First-principles data

AgCuHgSiSe4 [I-4]
functional: DFT-r2SCAN
formation energy: -0.33 eV per atom

Hf2CBi [P6_3/mmc]
functional: phonons alone in r2SCAN, at 300 K
mean free path of electrons at 300 K in r2SCAN: 6.9 nm

Mo2SeS3 (001) [P2_1/m]
functional: r2SCAN+rVV10
ionization potential: 5.27 eV

RhNi3Hf4 [Pmm2]
functional: DFT-r2SCAN
formation energy: -0.59 eV per atom